When CHOH* on Si-terminated CoSi2(111) is calculated with RPBE//rev-vdW-DF2 (remark: the same calculation in rev-vdW-DF2 missed its lab check), the formation energy referenced to gas-phase CH4, H2O and H2 is 2.16 eV.
We ran transition-state theory on optB88-vdW//r2SCAN+rVV10 on tricarbonyl(trimethylenemethane)ruthenium adsorbed on a full inhibitor layer of 3-hexyne (bound by hexyne + H* → C6H11*; 3.0 per nm²) on hydroxylated m-ZrO2(-111) with 4.5 × 10¹⁴ bridging OH/cm² (1.33 nm² cell, gas at 10 Pa) (remark: not checked against measurements; with estimated vibrations) and found that its log10 of the equilibrium fractional coverage of the molecular (non-dissociated) precursor state at 250 °C, ignoring its reactions is -8.5.
When the formation of 2 H* from H2* on Rh(111) carrying 2.5 EtCp groups/nm² (1.57 nm² cell) is calculated with r2SCAN+rVV10//rev-vdW-DF2 (remark: not checked against measurements; an adsorbed state may be short-lived; it may split as it lands; the slab's lower magnetic state isn't used), the reaction energy for separately adsorbed reactants and products is -1.00 eV.
When rutile TiO2 with 1 Ti replaced by Mg and 1 oxygen vacancy in a supercell of 8 formula units (lowest arrangement found, (110) film at +2% biaxial strain, space group P1) is calculated with HSE06 on r2SCAN+rVV10 geometries (remark: not checked against measurements; for one orientation of the dopants), the calculated band gap is 3.81 eV.
When a C atom (bonded to H and 2 C, and to Ni of the surface; one of 2 alike) of intact adsorbed benzene on pristine NiSi(010) in the Pnma setting with b as the smallest lattice parameter (coverage 0.89 per nm²) is calculated with PBEsol ΔSCF on r2SCAN+rVV10 geometries (remark: not checked against measurements; the thin slab distorts; the surface is metastable, as it has a lower form), the core-level C 1s binding-energy shift (relative to C bonded to H and 2 C in gaseous C6H6, after adding the adsorbate-free surface's work function) is -1.12 eV.
We ran ωB97M-V//ωB97X-D3(BJ) on the fragmentation of gaseous MoOCl(OH)⁺ to MoO(OH)⁺ and a neutral Cl atom (remark: not checked against measurements) and found that its dissociation energy D_0 is 3.48 eV.
We ran rev-vdW-DF2 with HSE06 band edges on interstitial Cr in BN (F-43m) (with the pure elements as reservoirs) (remark: a lower state may be missing; not checked against measurements) and found that its E_form (E_F at midgap) is 13.05 eV and its ground-state defect charge for E_F − E_V = E_g/2 is 0.00 e.
When an O atom (bonded to 3 Ga; 3.87 Å from the defect) at interstitial H (charge +1; as a hydroxyl; nearest metals Ga at 2.4 Å, Ga at 2.5 Å, Ga at 2.7 Å, Ga at 3.1 Å and Ga at 3.3 Å) in amorphous Ga2O3 is calculated with LAK on r2SCAN geometries (remark: such values missed their lab check; a learned potential made the glass; includes a lasting rearrangement of the glass), the ¹⁷O C_Q is 4.33 MHz.